Q: What does LAK on r²SCAN geometries give for a Zn atom (bonded to 4 O; 2.97 Å from the defect) at interstitial H (charge -1; as H on metal; nearest metals Ga at 1.5 Å, Zn at 2.3 Å, Ga at 2.5 Å, Ga at 2.9 Å and Zn at 3.0 Å) in InGaZnO4 with an amorphous structure (remark: such values missed their lab check; a learned potential made the glass; the structure isn't a minimum in HSE06; usually not the lowest form at this charge)?
A: The quadrupole coupling C_Q of ⁶⁷Zn is 15.4 MHz.